Calculated properties

r2SCAN meta-GGA run on non-crystalline In-Zn oxide of metal composition In:Zn = 1:1, Zn atom (bonded to 5 O; to 4 O without the defect; 2.78 Å from the defect) at interstitial H (charge +1; as a hydroxyl; nearest metals In at 2.5 Å, In at 2.7 Å, In at 2.7 Å, Zn at 2.8 Å and Zn at 2.9 Å) (remark: not checked against measurements; a learned potential made the glass; includes a lasting rearrangement of the glass; without the cell's charged background, about 0.2 eV higher per unit of positive charge; with the core hole its sign may differ) finished: initial-state Zn 1s binding-energy shift (relative to its element's mean in the defect-free film) = -0.26 eV, initial-state Zn 1s binding-energy shift (relative to the same atom without the defect) = -0.08 eV
r2SCAN meta-GGA run on In-Ga-Zn oxide (amorphous, 1:3:2 metal atomic ratio), Zn atom (neighbours O at 1.98, 2.00, 2.02 and 2.07 Å; nearest metal Ga at 3.03 Å), quenched, defect-free, sample ID 3 (remark: not checked against measurements; a learned potential made the glass) finished: initial-state Zn 1s binding-energy shift (relative to its element's mean in the defect-free film) = -0.29 eV
r2SCAN meta-GGA run on non-crystalline Ga-Zn oxide of metal composition Ga:Zn = 5:1, Zn atom (bonded to 4 O; 3.50 Å from the defect) at interstitial H (charge -1; as H on metal; nearest metals Ga at 1.6 Å, Ga at 2.5 Å, Ga at 2.8 Å, Ga at 3.0 Å and Ga at 3.3 Å) (remark: not checked against measurements; a learned potential made the glass; usually not the lowest form at this charge; without the cell's charged background, about 0.2 eV higher per unit of positive charge; with the core hole its sign may differ) finished: initial-state Zn 1s binding-energy shift (relative to its element's mean in the defect-free film) = -0.60 eV, initial-state Zn 1s binding-energy shift (relative to the same atom without the defect) = -0.30 eV
r2SCAN meta-GGA run on non-crystalline In-Zn oxide of metal composition In:Zn = 1:5, Zn atom (bonded to 4 O; 3.20 Å from the defect) at an O vacancy holding one H (charge +1; as H on metal; the missing O was bonded to 4 Zn; nearest metals Zn at 1.9 Å, Zn at 2.0 Å, Zn at 2.0 Å, Zn at 2.8 Å and Zn at 3.1 Å) (remark: not checked against measurements; a learned potential made the glass; without the cell's charged background, about 0.2 eV higher per unit of positive charge; with the core hole its sign may differ) finished: initial-state Zn 1s binding-energy shift (relative to its element's mean in the defect-free film) = -0.12 eV, initial-state Zn 1s binding-energy shift (relative to the same atom without the defect) = 0.12 eV
r2SCAN meta-GGA run on In-Ga-Zn oxide (amorphous, 2:1:2 metal atomic ratio), Zn atom (bonded to 4 O; 3.97 Å from the defect) at interstitial H (charge -1; as H on metal; nearest metals Zn at 1.6 Å, Zn at 1.7 Å, Ga at 2.8 Å, Zn at 3.3 Å and Ga at 3.3 Å) (remark: not checked against measurements; a learned potential made the glass; usually not the lowest form at this charge; without the cell's charged background, about 0.2 eV higher per unit of positive charge; with the core hole its sign may differ) finished: initial-state Zn 1s binding-energy shift (relative to its element's mean in the defect-free film) = 0.60 eV, initial-state Zn 1s binding-energy shift (relative to the same atom without the defect) = 0.13 eV
r2SCAN meta-GGA run on non-crystalline In-Zn oxide of metal composition In:Zn = 1:3, Zn atom (bonded to 3 O and 1 H; to 4 O without the defect; 1.73 Å from the defect) at an O vacancy holding one H (charge -1; as H on metal; the missing O was bonded to 3 In and 1 Zn; nearest metals In at 1.7 Å, Zn at 2.0 Å, Zn at 2.2 Å, Zn at 2.7 Å and Zn at 3.0 Å) (remark: not checked against measurements; a learned potential made the glass; it may ionize in a larger cell; metals trap two of the electrons, and in HSE06 such forms are almost never as stable as charge +1; without the cell's charged background, about 0.2 eV higher per unit of positive charge; with the core hole its sign may differ) finished: initial-state Zn 1s binding-energy shift (relative to its element's mean in the defect-free film) = 0.75 eV, initial-state Zn 1s binding-energy shift (relative to the same atom without the defect) = 0.59 eV
r2SCAN meta-GGA run on a-InGaZnO₄ at a low density of 5.24 g/cm³, Zn atom (bonded to 4 O; to 3 O without the defect; 2.45 Å from the defect) at interstitial H (charge -1; as a hydroxyl; nearest metals Zn at 2.5 Å, In at 2.5 Å, In at 2.6 Å, Zn at 2.6 Å and In at 3.6 Å) (remark: not checked against measurements; a learned potential made the glass; metals trap two of the electrons, and in HSE06 such forms are almost never as stable as charge +1; includes a lasting rearrangement of the glass; without the cell's charged background, about 0.2 eV higher per unit of positive charge; with the core hole its sign may differ) finished: initial-state Zn 1s binding-energy shift (relative to its element's mean in the defect-free film) = -0.15 eV, initial-state Zn 1s binding-energy shift (relative to the same atom without the defect) = -0.28 eV
r2SCAN meta-GGA run on non-crystalline Ga-Zn oxide of metal composition Ga:Zn = 1:1, Zn atom (bonded to 5 O; to 4 O without the defect; 2.62 Å from the defect) at an O vacancy holding two H (charge +2; as one H on metal and a hydroxyl; the missing O was bonded to 2 Ga and 1 Zn; nearest metals Ga at 1.7 Å, Ga at 2.1 Å, Zn at 2.2 Å, Zn at 3.3 Å and Zn at 3.5 Å) (remark: not checked against measurements; a learned potential made the glass; without the cell's charged background, about 0.2 eV higher per unit of positive charge; with the core hole its sign may differ) finished: initial-state Zn 1s binding-energy shift (relative to its element's mean in the defect-free film) = 0.09 eV, initial-state Zn 1s binding-energy shift (relative to the same atom without the defect) = -0.27 eV
r2SCAN meta-GGA run on In-Ga-Zn oxide (amorphous, 5:1:6 metal atomic ratio), Zn atom (bonded to 5 O; to 4 O without the defect; 2.54 Å from the defect) at interstitial H (charge -1; as a hydroxyl; nearest metals Zn at 2.4 Å, Zn at 2.5 Å, Zn at 2.5 Å, Ga at 2.7 Å and In at 2.8 Å) (remark: not checked against measurements; a learned potential made the glass; it may ionize in a larger cell; metals trap two of the electrons, and in HSE06 such forms are almost never as stable as charge +1; includes a lasting rearrangement of the glass; without the cell's charged background, about 0.2 eV higher per unit of positive charge; with the core hole its sign may differ) finished: initial-state Zn 1s binding-energy shift (relative to its element's mean in the defect-free film) = -0.21 eV, initial-state Zn 1s binding-energy shift (relative to the same atom without the defect) = 0.00 eV
r2SCAN meta-GGA run on amorphous In-Ga-Zn oxide (In:Ga:Zn = 2:2:1), Zn atom (bonded to 4 O; to 5 O without the defect; 2.36 Å from the defect) at interstitial H (charge +1; as a hydroxyl; nearest metals Ga at 2.3 Å, Ga at 2.3 Å, Zn at 2.4 Å, Zn at 2.5 Å and In at 2.6 Å) (remark: not checked against measurements; a learned potential made the glass; includes a lasting rearrangement of the glass; without the cell's charged background, about 0.2 eV higher per unit of positive charge; with the core hole its sign may differ) finished: initial-state Zn 1s binding-energy shift (relative to its element's mean in the defect-free film) = 0.24 eV, initial-state Zn 1s binding-energy shift (relative to the same atom without the defect) = 0.11 eV
r2SCAN meta-GGA run on In-Ga-Zn oxide (amorphous, 5:1:3 metal atomic ratio), Zn atom (bonded to 4 O; to 5 O without the defect; 2.50 Å from the defect) at an O vacancy (charge 0; the missing O was bonded to 2 In, 1 Ga and 1 Zn; nearest metals In at 1.6 Å, In at 2.0 Å, Zn at 2.5 Å, Ga at 2.8 Å and Zn at 3.6 Å) (remark: not checked against measurements; a learned potential made the glass; with the core hole its sign may differ) finished: initial-state Zn 1s binding-energy shift (relative to its element's mean in the defect-free film) = -0.08 eV, initial-state Zn 1s binding-energy shift (relative to the same atom without the defect) = 0.19 eV
r2SCAN meta-GGA run on In-Ga-Zn oxide (amorphous, 3:1:1 metal atomic ratio), Zn atom (bonded to 4 O; to 5 O without the defect; 2.21 Å from the defect) at an O vacancy (charge +2; the missing O was bonded to 1 In and 3 Zn; nearest metals Zn at 2.2 Å, Zn at 2.6 Å, In at 2.7 Å, Zn at 2.7 Å and Zn at 3.3 Å) (remark: not checked against measurements; a learned potential made the glass; without the cell's charged background, about 0.2 eV higher per unit of positive charge; with the core hole its sign may differ) finished: initial-state Zn 1s binding-energy shift (relative to its element's mean in the defect-free film) = 0.34 eV, initial-state Zn 1s binding-energy shift (relative to the same atom without the defect) = 0.29 eV
r2SCAN meta-GGA run on In-Ga-Zn oxide (amorphous, 1:3:6 metal atomic ratio), Zn atom (bonded to 4 O; 3.05 Å from the defect) at an O vacancy (charge +2; the missing O was bonded to 1 In and 2 Zn; nearest metals In at 2.3 Å, Zn at 2.6 Å, Zn at 2.9 Å, Zn at 2.9 Å and Zn at 3.1 Å) (remark: not checked against measurements; a learned potential made the glass; without the cell's charged background, about 0.2 eV higher per unit of positive charge; with the core hole its sign may differ) finished: initial-state Zn 1s binding-energy shift (relative to its element's mean in the defect-free film) = 0.16 eV, initial-state Zn 1s binding-energy shift (relative to the same atom without the defect) = 0.22 eV
r2SCAN meta-GGA run on non-crystalline In-Zn oxide of metal composition In:Zn = 1:2, Zn atom (bonded to 4 O; 2.79 Å from the defect) at interstitial H (charge -1; as H on metal; nearest metals Zn at 1.6 Å, In at 1.9 Å, Zn at 2.7 Å, Zn at 2.8 Å and Zn at 2.8 Å) (remark: not checked against measurements; a learned potential made the glass; the structure isn't a minimum in HSE06; usually not the lowest form at this charge; without the cell's charged background, about 0.2 eV higher per unit of positive charge; with the core hole its sign may differ) finished: initial-state Zn 1s binding-energy shift (relative to its element's mean in the defect-free film) = 0.04 eV, initial-state Zn 1s binding-energy shift (relative to the same atom without the defect) = 0.02 eV
r2SCAN meta-GGA run on In-Ga-Zn oxide (amorphous, 3:1:2 metal atomic ratio), Zn atom (bonded to 4 O; 3.59 Å from the defect) at an O vacancy holding one H (charge -1; as H on metal; the missing O was bonded to 3 In; nearest metals In at 1.5 Å, In at 2.2 Å, Ga at 2.5 Å, In at 2.7 Å and In at 3.5 Å) (remark: not checked against measurements; a learned potential made the glass; it may ionize in a larger cell; metals trap two of the electrons, and in HSE06 such forms are almost never as stable as charge +1; includes a lasting rearrangement of the glass; without the cell's charged background, about 0.2 eV higher per unit of positive charge; with the core hole its sign may differ) finished: initial-state Zn 1s binding-energy shift (relative to its element's mean in the defect-free film) = -0.11 eV, initial-state Zn 1s binding-energy shift (relative to the same atom without the defect) = 0.05 eV
r2SCAN meta-GGA run on amorphous In-Ga-Zn oxide (In:Ga:Zn = 1:1:2), Zn atom (bonded to 3 O; to 4 O without the defect; 2.50 Å from the defect) at an O vacancy holding one H (charge +1; as H on metal; the missing O was bonded to 1 Ga and 2 Zn; nearest metals Ga at 1.8 Å, Zn at 2.0 Å, Zn at 2.5 Å, Zn at 3.5 Å and Zn at 3.7 Å) (remark: not checked against measurements; a learned potential made the glass; without the cell's charged background, about 0.2 eV higher per unit of positive charge; with the core hole its sign may differ) finished: initial-state Zn 1s binding-energy shift (relative to its element's mean in the defect-free film) = 0.62 eV, initial-state Zn 1s binding-energy shift (relative to the same atom without the defect) = 1.17 eV
r2SCAN meta-GGA run on amorphous Ga-Zn oxide (Ga:Zn = 1:5), Zn atom (bonded to 4 O; 3.38 Å from the defect) at an O vacancy holding one H (charge -1; as H on metal; the missing O was bonded to 2 Ga and 1 Zn; nearest metals Ga at 1.7 Å, Zn at 1.8 Å, Ga at 2.5 Å, Zn at 3.1 Å and Zn at 3.3 Å) (remark: not checked against measurements; a learned potential made the glass; metals trap two of the electrons, and in HSE06 such forms are almost never as stable as charge +1; without the cell's charged background, about 0.2 eV higher per unit of positive charge; with the core hole its sign may differ) finished: initial-state Zn 1s binding-energy shift (relative to its element's mean in the defect-free film) = -0.31 eV, initial-state Zn 1s binding-energy shift (relative to the same atom without the defect) = -0.06 eV
r2SCAN meta-GGA run on amorphous In-Ga-Zn oxide (In:Ga:Zn = 2:1:1), Zn atom (neighbours O at 1.96, 1.97, 2.01 and 2.05 Å; nearest metal Ga at 2.91 Å; 2.12 Å from the defect) at an O vacancy (charge +2; the missing O was bonded to 2 In and 2 Zn; nearest metals Zn at 1.8 Å, Zn at 2.1 Å, In at 2.3 Å, In at 2.7 Å and Ga at 3.3 Å) (remark: not checked against measurements; a learned potential made the glass; includes a lasting rearrangement of the glass; without the cell's charged background, about 0.2 eV higher per unit of positive charge; with the core hole its sign may differ) finished: initial-state Zn 1s binding-energy shift (relative to its element's mean in the defect-free film) = 0.17 eV, initial-state Zn 1s binding-energy shift (relative to the same atom without the defect) = 0.27 eV
r2SCAN meta-GGA run on In-Ga-Zn oxide (amorphous, 1:1:4 metal atomic ratio), Zn atom (bonded to 4 O; 3.45 Å from the defect) at an O vacancy (charge 0; the missing O was bonded to 2 In and 2 Zn; nearest metals In at 1.8 Å, In at 2.2 Å, Zn at 2.4 Å, Zn at 3.0 Å and Zn at 3.4 Å) (remark: not checked against measurements; a learned potential made the glass; it may ionize in a larger cell; with the core hole its sign may differ) finished: initial-state Zn 1s binding-energy shift (relative to its element's mean in the defect-free film) = -0.45 eV, initial-state Zn 1s binding-energy shift (relative to the same atom without the defect) = 0.02 eV
r2SCAN meta-GGA run on In-Ga-Zn oxide (amorphous, 1:2:1 metal atomic ratio), Zn atom (bonded to 4 O; 3.69 Å from the defect) at an O vacancy holding one H (charge -1; as H on metal; the missing O was bonded to 1 In, 1 Ga and 1 Zn; nearest metals In at 2.0 Å, Zn at 2.1 Å, Ga at 2.6 Å, Ga at 3.2 Å and Zn at 3.5 Å) (remark: not checked against measurements; a learned potential made the glass; metals trap two of the electrons, and in HSE06 such forms are almost never as stable as charge +1; includes a lasting rearrangement of the glass; without the cell's charged background, about 0.2 eV higher per unit of positive charge; with the core hole its sign may differ) finished: initial-state Zn 1s binding-energy shift (relative to its element's mean in the defect-free film) = 0.13 eV, initial-state Zn 1s binding-energy shift (relative to the same atom without the defect) = -0.22 eV
r2SCAN meta-GGA run on amorphous In-Ga-Zn oxide (In:Ga:Zn = 4:2:3), Zn atom (bonded to 4 O; 3.53 Å from the defect) at an O vacancy holding two H (charge +2; as one H on metal and a hydroxyl; the missing O was bonded to 3 In and 1 Zn; nearest metals In at 2.0 Å, Zn at 2.1 Å, In at 2.3 Å, In at 2.7 Å and Ga at 3.1 Å) (remark: not checked against measurements; a learned potential made the glass; without the cell's charged background, about 0.2 eV higher per unit of positive charge; with the core hole its sign may differ) finished: initial-state Zn 1s binding-energy shift (relative to its element's mean in the defect-free film) = 0.18 eV, initial-state Zn 1s binding-energy shift (relative to the same atom without the defect) = -0.11 eV
r2SCAN meta-GGA run on In-Ga-Zn oxide (amorphous, 10:1:1 metal atomic ratio), Zn atom (bonded to 4 O; to 5 O without the defect; 3.96 Å from the defect) at an O vacancy (charge 0; the missing O was bonded to 2 In and 1 Ga; nearest metals In at 1.7 Å, In at 1.8 Å, Ga at 2.2 Å, In at 3.6 Å and Zn at 3.8 Å) (remark: not checked against measurements; a learned potential made the glass; it may ionize in a larger cell; with the core hole its sign may differ) finished: initial-state Zn 1s binding-energy shift (relative to its element's mean in the defect-free film) = -0.33 eV, initial-state Zn 1s binding-energy shift (relative to the same atom without the defect) = 0.16 eV
r2SCAN meta-GGA run on amorphous In-Ga-Zn oxide (In:Ga:Zn = 2:1:3), Zn atom (bonded to 5 O; 2.60 Å from the defect) at an O vacancy holding two H (charge 0; as two H on metals; the missing O was bonded to 1 In, 1 Ga and 2 Zn; nearest metals Ga at 1.9 Å, Zn at 2.1 Å, Zn at 2.1 Å, In at 2.4 Å and Zn at 3.3 Å) (remark: not checked against measurements; a learned potential made the glass; with the core hole its sign may differ) finished: initial-state Zn 1s binding-energy shift (relative to its element's mean in the defect-free film) = 0.15 eV, initial-state Zn 1s binding-energy shift (relative to the same atom without the defect) = -0.06 eV